r2SCAN with spin–orbit coupling predicts that Ti6Ge5 in Ibam (r2SCAN structure, axes c < a < b) has a ballistic conductance per area (across the (001) plane) of 0.440 ×10¹⁵ S/m², a ballistic conductance per area (across the (100) plane) of 0.294 ×10¹⁵ S/m², a ballistic conductance per area (across the (010) plane) of 0.208 ×10¹⁵ S/m², a ballistic conductance per area (across the (110) plane) of 0.285 ×10¹⁵ S/m², a ballistic conductance per area (across the (101) plane) of 0.410 ×10¹⁵ S/m² and a ballistic conductance per area (across the (011) plane) of 0.429 ×10¹⁵ S/m².
harmonic transition-state theory on RPBE//rev-vdW-DF2 predicts that the reaction cyclo[CCH(O)CH2CH2CCHCH2CH2]* + O* → cyclo[CCH(O)CH2CH2CCHCH2CH]* + OH* on Ir(111) has a log10 of the forward rate constant in s⁻¹ (200 °C, per site at unit coverages) of 3.6, a log10 of the forward rate constant in s⁻¹ (300 °C, per site at unit coverages) of 5.3, a log10 of the forward rate constant in s⁻¹ (400 °C, per site at unit coverages) of 6.5 and a log10 of the backward rate constant in s⁻¹ (300 °C, per site at unit coverages) of 2.1.
ωB97M-V//r2SCAN+rVV10 predicts that the reaction N-H* + Zr(NMe2)4 → N-Zr(NMe2)3* + HNMe2 (Zr(NMe2)4 = tetrakis(dimethylamido)zirconium) on amorphous Si3N4 film surface with NH2 and NH site densities of 4.3 and 4.3 nm⁻², respectively (1.16 nm² cell) (remark: r2SCAN+rVV10 missed its lab check on barriers; crowded by its periodic images; its edge-sharing tetrahedra may be unusually reactive; one patch of a glass that a learned potential made; the slab has a lower form) has an activation barrier (from the adsorbed state) of 0.31 eV and a transition-state energy (relative to the separated reactants) of -1.00 eV.
r²SCAN predicts that W migration by the interstitial mechanism in theta-Al2O3 in C2/m (path: the lowest for long-range travel along one line, charge +2) (remark: not checked against measurements) has a migration barrier of 1.16 eV.
r2SCAN with half a core hole predicts that an O atom (neighbours Ga at 1.84 Å (which has 4 O), Ga at 1.95 Å (5 O), In at 2.12 Å (6 O)) in amorphous InGaZnO4 (defect-free, quenched sample 7, rearranged to a lower form, 1 eV broadening, energy scale calibrated to ZnO's measured peak) (remark: not checked against measurements; a learned potential made the glass) has a peak cross-section of the O K-edge absorption (1st of 3 peaks) of 1.02 Mb, a peak cross-section of the O K-edge absorption (2nd of 3 peaks) of 0.94 Mb and a peak cross-section of the O K-edge absorption (3rd of 3 peaks) of 0.83 Mb.
HSE06 on r2SCAN geometries predicts that an O atom (bonded to 3 In at 2.03 to 2.18 Å) in amorphous In2O3 (defect-free, quenched sample 2) (remark: such values missed their lab check; a learned potential made the glass) has a quadrupole coupling C_Q of ¹⁷O of 6.31 MHz.
rev-vdW-DF2 gives Ru(chd)(CO)3 adsorbed on Al-terminated RuAl(100) precovered with 4.3 C2H5 per nm² (1.61 nm² cell, chd: 1,3-cyclohexadiene) (remark: this method missed its lab check on clean surfaces) an adsorption energy (negative if bound) of -0.66 eV and a change in adsorption energy from the clean surface (positive if weaker) of 0.59 eV.
transition-state theory on r2SCAN+rVV10 gives the reaction CoCp(CO)2 → C7H4CoO2* + H* (by C-H scission; CoCp(CO)2 = dicarbonyl(cyclopentadienyl)cobalt) at a full inhibitor layer of bis(dimethylamino)dimethylsilane (bound by SiMe2(NMe2)2 → SiC6H17N2* + ½ H2; 1.9 per nm²) on bare (0001) face of ruthenium (1.57 nm² cell, gas at 10 Pa) (remark: not checked against measurements; an unconfirmed saddle; no path to this product was searched; the inhibitors move aside, over an unknown barrier; with estimated vibrations) a log10 of the net rate per site in s⁻¹, ignoring competing reactions (150 °C) of -8.3, a log10 of the net rate per site in s⁻¹, ignoring competing reactions (250 °C) of -7.0 and a log10 of the net rate per site in s⁻¹, ignoring competing reactions (350 °C) of -6.1.
r²SCAN gives Hf0.5Zr0.5O2 in the tetragonal P42/nmc structure with Sr replacing 6.25% of the cations, charge-balanced by vacancies on 3.12% of the O sites (clamped to the polar phase's (111) plane at -2% biaxial strain, in its own lowest orientation, one quasi-random Hf15Zr15Sr2O62 cell) (remark: not checked against measurements; the tetragonal cell is distorted, and is tetragonal only on average) a shortest edge of the pseudocubic cell of 5.111 Å, a middle edge of the pseudocubic cell of 5.113 Å and a longest edge of the pseudocubic cell of 5.202 Å.
ωB97M-V//PBE0-D3(BJ) predicts that the gas-phase reaction TiH(OtBu)3 → Ti(OtBu)2 + tBuOH (remark: not checked against measurements; unsure, as CCSD(T) disagrees) has a reaction enthalpy at 298 K of 270.6 kJ/mol, a Gibbs energy of reaction at 298 K and 1 bar of 206 kJ/mol, a Gibbs energy of reaction at 500 K and 1 bar of 158 kJ/mol and a Gibbs energy of reaction at 700 K and 1 bar of 111 kJ/mol.
HSE predicts that an Y substitutional on Ge in GeSi3 in P-4m2 (an ordered alloy) (remark: may be too deep; this method missed its lab check) has a transition level above valence band (0/-1) of 0.28 eV and a transition level below conduction band (0/-1) of 0.64 eV.
ωB97M-V//ωB97X-D3(BJ) predicts that gaseous RuH2F2⁺ (rearranged, cation of: difluorodihydridoruthenium) has a ground-state spin multiplicity of 4.
HSE06 on r2SCAN geometries predicts that an O atom (bonded to 1 In and 2 Ga; 2.55 Å from the defect) at interstitial H (charge -1; as a hydroxyl; nearest metals Ga at 2.4 Å, In at 2.6 Å, Ga at 2.6 Å, In at 3.0 Å and Zn at 3.1 Å) in non-crystalline In–Ga–Zn oxide with [In]:[Ga]:[Zn] = 2:3:1 (remark: such values missed their lab check; a learned potential made the glass; metals trap two of the electrons, and in HSE06 such forms are almost never as stable as charge +1) has a quadrupole coupling C_Q of ¹⁷O of 5.57 MHz.
rev-vdW-DF2 gives F adsorbed on Ni/Si-terminated NiSi(111) (axes b < a < c, 1.3 F atoms/nm², most stable site) a height of F above the clean surface's top atoms of 1.59 Å, a distance from F to the nearest Si of 1.63 Å and a Bader charge of F of -0.85 e.
LDA predicts that SrZrO3 perovskite ((111) film at +2% biaxial strain, space group P21/c, pseudocubic axes a ≤ b ≤ c) (remark: not checked against measurements) has a lattice constant a of 4.083 Å, a lattice constant b of 4.083 Å, a lattice constant c of 4.092 Å, a volume per formula unit of 68.16 Å³, a mean bond angle at the anions that join octahedra of 154.8 degrees and a largest deviation of a cell angle from 90° of 1.5 degrees.
r2SCAN on r2SCAN+rVV10 geometries gives a free-standing (001) film of 6 cation layers cut from polar orthorhombic (Pca21) Hf0.5Zr0.5O2 (polar axis c, Hf and Zr in alternate planes, 1×2 cell, with 2 × (OH⁻ added on the positive face and H⁺ added on the negative face) per 53 Å² cell) (remark: not checked against measurements; sensitive to the arrangement of H) a vacuum level at the polarization's positive face minus that at its negative face of 0.95 eV.
r²SCAN gives Ag_Zn at the inversion domain boundary with the IDB* structure on the (10-10) plane in ZnO in P6_3mc (charge -1) (remark: not checked against measurements) a segregation energy (on the site nearest the fault plane, negative if bound) of -0.149 eV.
HSE predicts that Fe on C's site in 4H-SiC in P63mc (4H polytype, quasi-cubic (k) C site, neutral, Fe relaxed off the site, like an interstitial beside a vacancy) (remark: from a small supercell, whose images affect the defect strongly) has a distance from Fe to Si (the 3 nearest Si among the neighbors of Fe and of its starting site) of 2.04 Å, a stretching force constant between Fe and Si (the 3 nearest Si among the neighbors of Fe and of its starting site) of 16.0 eV/Å², a distance from Fe to C (the nearest C among the neighbors of Fe and of its starting site) of 2.21 Å, a stretching force constant between Fe and C (the nearest C among the neighbors of Fe and of its starting site) of 3.8 eV/Å², a distance from Fe to C (the 2nd to 3rd nearest C among the neighbors of Fe and of its starting site) of 2.27 Å and a stretching force constant between Fe and C (the 2nd to 3rd nearest C among the neighbors of Fe and of its starting site) of 2.7 eV/Å².
r2SCAN+rVV10 gives the reaction B-N + H2 → B-H + H-N of one molecule with one B-N bond in amorphous sp²-BN (at one 1.45 Å bond picked as typical, with the attacked B bonded to 3 N, and the leaving N to 3 B at angles of 116° and 130° to the bond, at the transition state) (remark: the glass is a bond-switching model; the attacked bond doesn't fully break) an imaginary wavenumber with the rest of the glass held still of 1253 cm-1, a distance from the attacked B to the leaving N of 1.59 Å, a distance from the attacked B to the molecule's attacking H of 1.32 Å, a distance from the molecule's attacking H to the transferred H of 1.02 Å and a distance from the leaving N to the transferred H of 1.35 Å.
ωB97M-V//ωB97X-D3(BJ) gives the ionizing collision of an electron with a free CrO3 molecule producing CrO2 + O⁺ + 2e (remark: not checked against measurements; unsure, as CCSD(T) disagrees; the double hybrid and the other functionals disagree) a thermochemical threshold energy at 0 K of 17.69 eV.
r2SCAN+rVV10 predicts that a single Pd adatom on the Ag(111) surface (remark: this method missed its lab check on barriers) has a hopping diffusion barrier in the easiest direction of 0.054 eV.
r2SCAN+rVV10 gives MgO in the rock-salt structure with Be occupying 4 of the 16 Mg sites in the cell (one quasi-random cell, (111) film at -2% biaxial strain, space group P1) (remark: not checked against measurements; for one orientation of the dopants) a mean bond length of Be of 1.598 Å, a shortest bond of Be of 1.517 Å, an effective coordination number of Be of 3, a largest displacement of Be from its ideal site of 0.97 Å, a mean bond length of Mg of 2.062 Å and a shortest bond of Mg of 1.962 Å.
ωB97M-V//ωB97X-D3(BJ) predicts that the gas-phase DI channel e⁻ + AsO2 → 2e⁻ + AsO⁺ + O (remark: not checked against measurements) has a thermochemical threshold energy at 0 K of 11.84 eV.
B2GP-PLYP-D3(BJ)//ωB97X-D3(BJ) gives the unimolecular decomposition of SeCl4(g) to SeCl3(g) and Cl(g) (remark: not checked against measurements) a bond dissociation energy at 0 K of 1.82 eV.
CCSD(T)//ωB97X-D3(BJ) predicts that gaseous Cr(CO)2 (name: dicarbonylchromium) (remark: not checked against measurements; a ground state's spin is unsure) has an adiabatic electron affinity of 0.77 eV and an anion vertical detachment energy of 0.88 eV.
r2SCAN+rVV10 gives an inhibitor layer of FC6H4NH2 (bound by FC6H4NH2 → C6H5NF* + ½ H2) on bare (111) face of copper (1.48 nm² cell) (remark: this method missed its lab check on layers' densities and losses; the full layer is unfavourable at 200 °C and 100 Pa) a saturation coverage (until sites run out or further molecules gain over 0.5 eV less than the first) of 5.4 molecules per nm².
ωB97M-V//ωB97X-D3(BJ) predicts that the gas-phase dissociative ionization e⁻ + Mo(NtBu)2Br → Mo(NtBu)2 + Br⁺ + 2 e⁻ (remark: not checked against measurements; a ground state's spin is unsure) has a thermochemical threshold energy at 0 K of 15.79 eV.
r2SCAN on r2SCAN+rVV10 geometries gives a C atom (bonded to 3 H and S) of intact adsorbed MeSH on Mo(110), with half a layer of O in threefold hollows (2×1) (coverage 0.89 per nm²) (remark: at best metastable, as a reacted form is lower) a Bader charge of C (ground state) of -0.14 e, a Bader charge of C (with the core hole, counting its charge) of -1.13 e and an adsorbate's gain of Bader electrons with the core hole (which overstates the charge transfer) of 0.56.
r²SCAN gives Ge-doped polar orthorhombic (Pca2_1) ZrO2 with Ge on 6.25% of the cation sites and uncompensated vacancies on 3.12% of the O sites (stress-free, one quasi-random Zr30Ge2O62 cell, uniform polarization reversal with oxygen crossing the cation planes, through Pbcm) (remark: the same calculation in r2SCAN+rVV10 missed its lab check; real films switch at far lower fields) an intrinsic coercive field from the path's steepest slope (forward) of 12.6 MV/cm and an intrinsic coercive field from the path's steepest slope (backward) of 12.7 MV/cm.
r²SCAN gives P21/c ZrO2 with 12.5% Si on the cation sublattice in a layered arrangement that sequentially fills neighboring cation planes normal to the polar-phase a axis (stress-free, Zr28Si4O64 cell) (remark: not checked against measurements) a mean optical permittivity of 4.68.
r2SCAN+rVV10 predicts that pseudomorphic palladium on platinum (111) has a biaxial misfit strain (positive if stretched) (against its own fcc (111)) of 0.9 %.
r2SCAN + transition-state theory with a kT/h prefactor predicts that vacant O site near the boundary between non-crystalline SiO2 and non-crystalline InGaZnO4 (1.3 Å into the amorphous InGaZnO4 from interface 1, total charge 0, reaction: the O vacancy + H2 → 2 H on its cations) (remark: one path at one site in one model; not checked against measurements) has a log10 of the zero-point-corrected forward rate per second (at 125 °C) of 5.6, a log10 of the zero-point-corrected forward rate per second (at 400 °C) of 8.8, a log10 of the zero-point-corrected reverse rate per second (at 125 °C) of 2.7 and a log10 of the zero-point-corrected reverse rate per second (at 400 °C) of 7.1.